Calculated properties

Within DFT (LDA), the perovskite TiYO₃(001) surface (10.4 Å thin film) is found to have a density of states within about 0.2 eV of the Fermi level of 0.594 states/eV per atom.
the Pb₂SSe(11-20) surface (R-3m) (4.2 Å thin film) was studied in DFT-PBE, where its surface energy equals 0.25 J/m².
Substitutional As on the S site (As_S) (site 2 of 2) in Cd₂SSe (P3m1) (12.5% As-doped) was studied in DFT-HSE06 (remark: doubtful), where its net spin moment of the cell equals 0.000 μB and its largest spin moment on one atom equals 0.000 μB.
the Al₂PAs(010) surface (Cm) (7.9 Å thin film) was studied in DFT-PBE, where its ionization potential equals 5.56 eV.
Within DFT-r2SCAN, WC-type NbN (with -0.5% equibiaxial strain applied parallel to (0001)) is found to have a density of states within about 0.4 eV of the Fermi level of 0.095 states/eV per atom.
TaMoW₂N₄ (P3m1) was studied in DFT-PBE, where its density of states within about 0.2 eV of the Fermi level equals 0.324 states/eV per atom.
A (110) surface slab of InP (about 10 Å thick, with gallium in place of the outermost indium) was studied in WC (remark: doubtful), where its density of states within about 0.2 eV of the Fermi level equals 0.525 states/eV per atom.
Substitutional Sn on the P site (Sn_P) (next to 1 Ga and 3 In) in GaInPAs (R3m) (1 out of 8) was studied in SevenNet-l3i5 (machine-learned potential), where its substitution energy equals 1.12 eV.